At the r²SCAN level, a (11-20) slab of sodium silver cadmium selenide (NaAgCdSe2) (space group P3m1, No. 156) (4.3 Å film) shows a calculated bandgap of 2.30 eV.

At the HSE06 level, potassium sodium zinc selenide (KNaZnSe2) (space group C2/c, No. 15) shows a calculated lowest direct bandgap of 2.793 eV and a directional harmonic mean hole mass ⟨1/m_h*⟩⁻¹ of 0.954 m0.

According to SCAN+rVV10, antimony on the bismuth site in CoBiAsO5 (space group P-1, No. 2) (1 in 4) (remark: doubtful: it includes the strain energy of another functional's geometry) has a ΔE_sub of -0.42 eV.

At the rev-vdW-DF2 level, the intermetallic Pt3Cu2(110) surface (space group P4/m, No. 83) (12.9 Å film) shows an electron work function of 5.15 eV.